DFT results

* elpasolite Cs2KInF6 (space group No. 225): mBJ electron effective mass 0.86 m_0
* alpha-gallium(III) nitride: PBEsol static relative permittivity 10 [lab value: static permittivity 9.9 (2H)]
* Ga2Al2AsSb3 (space group No. 6): PBEsol mean bond length between the As site and its 4 nearest neighbours 2.513 Å
* rock-salt InN (space group Fm-3m), +2.4% biaxial strain in the (001) plane, other dimensions held: LDA+SOC (remark: doubtful) near-Fermi-level density of states (DOS, window half-width ≈ 0.2 eV) 0.034 states/eV per atom
* AlSc2N3 (space group Immm): PET-MAD-S 1.6 (machine-learned potential) volume 10 Å3/atom
* In2GaN3 (space group No. 156): PBEsol bulk modulus B0 147 GPa
* WS2 (space group Pa-3), at 3 GPa: PBEsol (remark: doubtful: it includes the strain energy of another functional's geometry) ΔH relative to R3m 660.3 meV/atom
* LiMgBO3 (space group C2/c): MACE-MPA-0 (machine-learned potential) formation energy -2.6 eV/atom
* GeSi4C5 (space group R3m): PET-OMAD-S (machine-learned potential) volume 11 Å3/atom
* lonsdaleite-type tin, under biaxial strain of -3% in the (11-20) plane, other dimensions fixed: PBEsol calculated band gap 0.0 eV [lab value: unstrained Sn (α, Fd-3m): band gap 0.0 eV (0 K)]
* PtCu4Al2 (space group No. 160), under uniaxial strain of +1.6% in the [0001] direction: EAM (force field) volume 14 Å3/atom
* SnSi2O6 (space group No. 5): PET-OMat-S (machine-learned potential) volume 15 Å3/atom
* Co2AgCu3 (space group No. 6): PBEsol volume 12 Å3/atom
* Be12Cr (space group No. 139): PBEsol calculated density 2.525 g/cc, avg. NN distance rNN 2.134 Å, unit-cell parameter a 7.169 Å, cell length c 4.099 Å, mean bond length between the Cr site and its 20 nearest neighbours 2.611 Å [lab value: density 2.43 g/cm³ (298 K), a = 7.234, c = 4.176 Å (ThMn12 type)]
* ScGaO3 (space group R32): MACE-MPA-0 (machine-learned potential) volume 11 Å3/atom
* CsAgFCl (space group No. 123): GW (G0W0@PBEsol) calculated direct band gap 2.954 eV
* HfNbN2 (space group No. 187): PET-OMat-S (machine-learned potential) formation energy -1.4 eV/atom
* HfTi3O8 (space group No. 8), [001]–[010] shear strain: +2.4%: PBEsol energy relative to the unstrained structure 1.055 meV/atom, shear stress component 1.130 GPa
* InAgO (space group No. 123): SevenNet-l3i5 (machine-learned potential) volume 17 Å3/atom
* GePb2 (space group No. 119): PBE near-Fermi-level density of states (DOS, window half-width ≈ 0.2 eV) 0.322 states/eV per atom, modulus of rigidity (Hill average) 10.25 GPa, E_VRH 27.73 GPa, C11 42.64 GPa, C12 24.58 GPa, C13 27.32 GPa
* PbBrI (space group No. 156), -0.8% (0001) biaxial strain: LDA calculated direct band gap 2.093 eV
* TaRu2Co (space group No. 123): PBE formation energy -0.2 eV/atom
* AlGaP2 (space group No. 123): PBEsol formation energy -0.2 eV/atom
* WNbS2Te2 (space group P3m1), -3% uniaxial strain along [11-20], other dimensions held: rVV10 N(EF) 0.883 states/eV per atom, energy relative to the unstrained structure 9.435 meV/atom, σ_uniaxial (tensile > 0) -4.374 GPa
* PtTe2 (platinum ditelluride), two-dimensional structure: PBEsol (remark: without LO-TO splitting) ω_max(Γ) 182 cm⁻¹
* SrZn2As2 (space group No. 129): SCAN near-Fermi-level density of states (DOS, window half-width ≈ 0.2 eV) 0.240 states/eV per atom
* Pd2Ag7Cu3Sn4 (space group No. 6): PET-OMat-S (machine-learned potential) volume 18 Å3/atom
* CoNi3Si8 (space group Cmmm), +1% biaxial strain in the (001) plane: GFN1-xTB (tight binding) energy relative to the unstrained structure 0.934 meV/atom, average of the two in-plane principal stresses (tension taken as positive) 1.031 GPa
* Ga2SeS (space group No. 11): HSE06@PBE calculated band gap 1.6 eV
* Cd4SeTe3 (space group No. 156): PBE orientationally averaged effective hole mass (harmonic average) 0.122 m_0
* FeCo2Pt (space group No. 47): PBEsol near-Fermi-level density of states (DOS, window half-width ≈ 0.2 eV) 0.989 states/eV per atom, average band velocity magnitude at EF 2.973 10⁵ m/s, near-EF spin polarization -54.40 %, highest spin moment of any atom 2.655 Bohr magnetons
* LaPt (space group Cmcm): PET-OMat-S (machine-learned potential) volume 26 Å3/atom